Q: What does AM05 give for TaCrCN (R3m)?
A: The total magnetic moment per atom is 0.5 Bohr magnetons per atom.

Task: estimate the DFT-LDA result for Fe3Pd4Pt (I4/mmm).
Answer: total magnetic moment per atom 1.3 Bohr magnetons per atom

Task: estimate the DFT (PBEsol) result for MnLi2F6 (No. 164) (biaxially strained by -1% in the (0001) plane).
Answer: total magnetic moment per atom 0.3 Bohr magnetons per atom

Q: What does DFT (PBEsol) give for IrRuNa4O6 (No. 5) (under an applied pressure of 2 GPa)?
A: The total magnetic moment per atom is 0.2 Bohr magnetons per atom.

Q: What does PW91 give for W3CrN4 (No. 166)?
A: The total magnetic moment per atom is 0.4 Bohr magnetons per atom.

Q: What does WC give for rutile VO2 (P42/mnm) (+0.8% biaxial strain in the (001) plane)?
A: The total magnetic moment per atom is 0.3 Bohr magnetons per atom.

Task: estimate the DFT (PBE) result for Ni9Li5As7 (No. 174).
Answer: total magnetic moment per atom 0.0 Bohr magnetons per atom

Q: What does rev-vdW-DF2 give for BaSrRu2O6 (Imm2) (at 20 GPa)?
A: The total magnetic moment per atom is 0.2 Bohr magnetons per atom.

Task: estimate the optB86b-vdW result for ordered Co2Ge0.5Sn0.5 (No. 187).
Answer: total magnetic moment per atom 0.4 Bohr magnetons per atom

Q: What does HSE06 hybrid DFT give for Pb2TiRuO6 (Pmm2) (+1.6% biaxial strain in the (001) plane, other dimensions held)?
A: The total magnetic moment per atom is 0.2 Bohr magnetons per atom.

Task: estimate the AM05 result for NiCoRu2 (No. 10).
Answer: total magnetic moment per atom 0.6 Bohr magnetons per atom

Q: What does DFT-LDA give for MgMn (No. 221) (remark: not the ground state)?
A: The total magnetic moment per atom is 1.6 Bohr magnetons per atom.